Compound & Space group & Functional & Longitudinal wave velocity of the polycrystalline aggregate [km/s] & Aggregate shear-wave velocity V$_S$ [km/s] & Debye temperature Θ$_D$ from the average sound velocity [K] \\
\hline
CdLa$_3$O & Pm$\bar{3}$m & HSE & 4.020 & 2.293 & 254.9 \\